Calculated properties

Crystal, Symmetry, Case, Method, Remark, Result
"intermediate for Si-O bond breaking in Si(OH)3-OSiH3, a molecular cluster model of SiO2, under acid hydrolysis by H3O⁺ in water", -, "6 further explicit waters, etchant at 1 mol/L, associative path; at this point: adduct", ωB97M-V/SMD//B3LYP-D4, -, WBI of the Si–O bond to the leaving group 0.60; IAO net charge q(Si) of the central atom 1.88 e; IAO atomic charge on the departing O atom -1.04 e
hexagonal germanium dioxide, -, "point defect Mg_Ge, charge +1, spin 3/2, about C2 symmetry, nucleus: O with 2 Ge at 1.73 to 1.75 Å, 2.68 Å from the atom with the most spin, mean of 2 alike", HSE, "a lower, rearranged state exists; the ground state is unsure", l = 1 component of the spin population in the atom's PAW sphere 0.043 electrons
amorphous oxide with a metal composition of In:Ga:Zn = 1:1:4, -, "O atom (neighbours Zn at 2.00 Å (which has 4 O), Zn at 2.09 Å (4 O), In at 2.11 Å (5 O), In at 2.20 Å (6 O)), sample 6, generated by quenching, no defect introduced, smeared by 1 eV, energy axis anchored to the peak position measured for ZnO", r2SCAN with a full core hole, such values missed their lab check; a learned potential made the glass, "O K-edge absorption onset at a cross section of 0.25 Mb 531.84 eV; normalized first moment of the O K-edge XAS spectrum over 528–548 eV 538.36 eV; O K-edge NEXAFS peak position (1st of 4) 533.2 eV; energy of the 2nd of 4 peaks in the O K-edge XANES 535.9 eV; E_peak (O K-edge absorption, peak 3 of 4) 540.5 eV; O K-edge XANES peak energy (peak 4 of 4) 542.8 eV"
Q³ α-cristobalite SiO2(101) surface (4.9 SiOH nm⁻²), -, "band of the bend of OH bonded to Si (mixed with the motion of the slab's own bonds; the lower in wavenumber of 2 such; one mode per cell) at the reacting site after the step Ru(chd)(CO)3 → Ru(chd)(CO)2* + CO (chd = 1,3-cyclohexadiene), computational cell 1.6 nm² in area", rev-vdW-DF2, not checked against measurements; the product may have lower forms, IR intensity per cell with the field normal to the surface 12 km/mol
non-crystalline Ga2O3, -, "O atom (bonded to 3 Ga; 3.89 Å from the defect) at an O vacancy holding one H (charge +1; as H on metal; the missing O was bonded to 3 Ga; nearest metals Ga at 1.8 Å, Ga at 2.1 Å, Ga at 2.4 Å, Ga at 3.2 Å and Ga at 3.5 Å)", r²SCAN, "not checked against measurements; a learned potential made the glass; without the cell's charged background, about 0.2 eV higher per unit of positive charge; with the core hole its sign may differ", "initial-state O 1s core-level shift (CLS) from the mean O binding energy in the defect-free film -0.03 eV; initial-state contribution to the O 1s binding energy shift, referenced to the same atom with no defect present 0.06 eV"
Si2N2O, Cmc21, "F on O's site next to P on Si's site, charge -1, spin 1/2, about C1 symmetry, nucleus: Si with 1 O at 1.63 Å and 3 N at 1.70 to 1.73 Å, 4.7 Å from the atom with the most spin", HSE, this charge is never the stable one, ∫(ρ↑ − ρ↓) dV over the atom's Voronoi cell 0.011 electrons; atomic s spin population ρ_s (PAW sphere) 0.005 electrons; l = 1 component of the spin population in the atom's PAW sphere 0.006 electrons; integrated d spin density inside the atomic PAW sphere 0.001 electrons
pristine mixed-dimer-terminated GaP(001)-2×4, -, "reaction Ga(C2H5)3(g) → Ga(C2H5)2* + C2H5* (dissociative adsorption; Ga(C2H5)2 goes to the P atom and C2H5 to the Ga atom) at the two atoms of one dimer (bare Ga and bare P), slab model with a 2.36 nm² lateral cell", transition-state theory on HSE06-D3(BJ)//r2SCAN+rVV10, r2SCAN+rVV10 missed its lab check on barriers, "lg(k/s⁻¹), adsorbed state → TS, at 400 °C 10.0; lg(k/s⁻¹), adsorbed state → TS, at 550 °C 10.6; lg(k/s⁻¹), adsorbed state → TS, at 700 °C 11.0"
interstitially incorporated O close to where an amorphous HfO2 film meets a single layer of WSe2, -, "6.8 Å from interface 2 in a-HfO2, coordinated by 2 Hf and 1 O in the 0 charge state and by 3 Hf in the -2 charge state", HSE06+D3(BJ), one site in one model, "net spin magnetic moment in charge state 0 0.00 μ_B; length of the shortest bond formed by the O atom, with O, in the 0 charge state 1.447 Å; intrinsic atomic orbital (IAO) partial charge of O in charge state 0 -0.41 e"
COOH* on Mo(321) at an acac precoverage of 1.8 nm⁻², -, "1.67 nm² cell, acac: acetylacetonate", optB88-vdW//rev-vdW-DF2, the same calculation in rev-vdW-DF2 missed its lab check on clean surfaces; the layer has a lower arrangement that the search missed, E_f [H2O(g)/CH4(g)/H2(g) reference] 0.24 eV
gaseous W(CO)(NO), -, name: carbonyl(nitrosyl)tungsten, ωB97M-V//ωB97X-D3(BJ), spin-contaminated, W 6s character of the excess-electron orbital in the relaxed anion 63 %; W 5d character of the excess-electron orbital in the relaxed anion 11 %; proportion of the additional electron's orbital in the relaxed negative ion not described by the free atoms' occupied shells 19 %; root-mean-square radius of the excess electron's orbital at the optimized anion geometry 2.0 Å
BN, F-43m, Ce on B's site, G0W0@r2SCAN + r2SCAN relaxation energies, not converged with the cell's size; less sure for a partly filled d or f shell; the host's gap may be too narrow; a doubtful quasiparticle; not checked against measurements, ε(+1/0) − E_v 4.14 eV
TiAlN2, "I41/amd, No. 141", "vacancy-mediated palladium diffusion, ordered-alloy cell, substitutional defect at N as a complex with a N monovacancy", optB86b-vdW on r2SCAN geometries, not checked against measurements, solute–vacancy binding energy (positive = attractive) 0.95 eV
amorphous In-Ga-Zn oxide (In:Ga:Zn = 2:1:1), -, "O atom (bonded to 1 In, 1 Ga and 2 Zn; 3.90 Å from the defect) at interstitial H (charge -1; as a hydroxyl; nearest metals Zn at 2.6 Å, Ga at 2.7 Å, In at 2.7 Å, In at 2.7 Å and Zn at 3.1 Å)", r²SCAN, "such values missed their lab check; a learned potential made the glass; it may ionize in a larger cell; metals trap two of the electrons, and in HSE06 such forms are almost never as stable as charge +1; the sign means little, as η is near 1", ¹⁷O quadrupole coupling C_Q (eQV_zz/h) 3.46 MHz; η_Q 0.91
In–N bond cleavage in In(OH)2(H2O)-NH2 (a cluster model of InN) by HBr in aqueous solution, -, "via initial addition of the incoming ligand to the metal, 1 M etchant as a preformed complex, 3 added explicit waters", LC-ωPBE-D3(BJ)/SMD//B3LYP-D4, "this method missed its lab check; the metal has fewer neighbors than in many solids, so may react far more easily than its film; the metal may hold too few waters; ωB97M-V's barriers on metals are below measured ones", Gibbs free energy barrier at 25 °C (largest rise from the reactants or any preceding minimum) 48.3 kJ mol⁻¹; per-bond log10 TST rate (rate in s⁻¹) for 1 M preassociated etchant at T = 25 °C 4.3
the aqueous cleavage of the Si-N bond of Si(CH3)3-NHSiH3 (a cluster model of SiCN) by HF2⁻ with NH4⁺, -, "3 further explicit waters, etchant at 1 mol/L, its parts already together, direct path with no adduct", LC-ωPBE-D3(BJ)/SMD//B3LYP-D4, this method missed its lab check, "ΔG of the reactant complex vs. separated reactants (25 °C) 22.3 kJ mol⁻¹; Gibbs energy of activation Δ‡G at 25 °C referenced to the separated reactants (Si–F bond making, Si–N bond breaking) 60.0 kJ mol⁻¹; Gibbs free energy of the product complex relative to the separated reactants at 25 °C -5.9 kJ mol⁻¹"
transition state 1 in the aqueous-phase Ti–O scission of the TiO2 model cluster Ti(OH)3-OTi(OH)3 by HF, -, "3 further explicit waters, etchant at 1 mol/L, a path on which the metal first binds the new group; at this point: Ti-F forms and H transfer", B3LYP-D4/C-PCM, -, magnitude of the imaginary vibrational frequency 98 1/cm
monoclinic zirconia, "P21/c, No. 14", "point defect Ti_Zr, charge -1, spin 1/2, about C1 symmetry, nucleus: O with 3 Zr at 2.13 to 2.23 Å and 1 Ti at 2.18 Å, 2.18 Å from the atom with the most spin", PBEsol on HSE06 geometries, -, isotropic hyperfine parameter a for ¹⁷O 2.04 MHz; anisotropic ¹⁷O hyperfine coupling constant b (A∥ = a + 2b) -2.52 MHz; ∫(ρ↑ − ρ↓) dV over the atom's Voronoi cell 0.019 electrons
wurtzite-structure Zn0.67Mg0.33O with 4.17% cation-site occupancy by lanthanum and 2.08% charge-compensating metal-site vacancies, -, "stress-free, single Zn29Mg16La2O48 special quasirandom structure, collective polarization reversal through the hexagonal-BN-like intermediate", r²SCAN, not checked against measurements, "barrier height for polarization switching 47.9 meV per formula unit; ΔE between final and initial polarization states, E_final − E_initial, with dopants kept on their original sites 1.0 meV per formula unit; ferroelectric polarization P_s along c, half of the total reversal 2P_s 73.5 μC/cm²"
cubic SrTiO3, Pm-3m, Zn on Ti's site, HSE, this charge state isn't settled, "closest zinc–oxygen distance, charge state +2 1.92 Å; off-center distance of the Zn dopant, charge state +2 0.20 Å"
amorphous oxide with a metal composition of In:Ga:Zn = 3:1:2, -, "O atom (neighbours Zn at 1.94 Å (which has 4 O), In at 2.08 Å (6 O), In at 2.21 Å (6 O), In at 2.28 Å (6 O); 2.69 Å from the defect) at interstitial H (charge -1; as H on metal; nearest metals In at 1.8 Å, Zn at 2.0 Å, Ga at 2.7 Å, In at 2.8 Å and Zn at 2.9 Å)", HSE06 on r2SCAN geometries, "such values missed their lab check; a learned potential made the glass; usually not the lowest form at this charge; includes a lasting rearrangement of the glass; the sign means little, as η is near 1", ¹⁷O quadrupole coupling C_Q (eQV_zz/h) -2.76 MHz; η_Q 0.98
"chlorinated α-Al2O3(0001), with 5.1 terminal Cl and 5.1 bridging OH per nm²", -, "reaction O-H* + Hf(NEtMe)4 → O-Hf(NEtMe)3* + HNEtMe (first ligand exchange), 1.37 nm² cell", r2SCAN+rVV10, not checked against measurements; other bonds change too, ΔE_rxn from the separated reactants to the separated products 0.24 eV; reaction energy excluding product desorption (separated reactants to adsorbed products) -0.43 eV; product desorption energy 0.67 eV
reaction Ru(CO)4* → Ru(CO)3* + CO* on Ru/Si-terminated CsCl-type RuSi(110) precovered with 6.2 CH3 per nm², -, slab area 0.97 × 10⁻¹⁴ cm² per cell, rev-vdW-DF2, "this method missed its lab check on clean surfaces' barriers; the surface itself rearranges; an adsorbed state may be short-lived; the layer rearranges into a higher form than its reference, and a lower one may exist; no saddle, as the path falls straight to the products; the top lies below the separated reactants or products", "activation energy along the proposed path, from the adsorbed reactant -0.05 eV"
glassy Na2Si2O5, -, "reaction Si-O + HF → Si-F + H-O of one molecule with one Si-O bond, for cleavage of an individual 1.57 Å Si–O bond chosen for a low-lying transition state, target Si bearing 4 O, departing O shared by 1 Si and 3 Na at 99°, 101° and 116° to that bond", r2SCAN+rVV10, this method missed its lab check on reaction energies; a learned potential made the glass; other bonds change too; the search is unsure in glasses with a metal; the molecule falls apart with no barrier; the attacked bond doesn't fully break, ΔE_r with respect to the isolated gas molecule and the empty glass host (exothermic if < 0) -1.00 eV
platinum dialuminide (PtAl2), "Fm-3m, No. 225", "point defect Li_Pt, rich limits from the elemental reference phases or the onset of spontaneous vacancy formation, neglecting secondary compound phases", r²SCAN, not checked against measurements, dissolution energy of Li from bulk Li (Pt-rich) 3.73 eV; dissolution energy of Li from bulk Li (Al-rich) 0.83 eV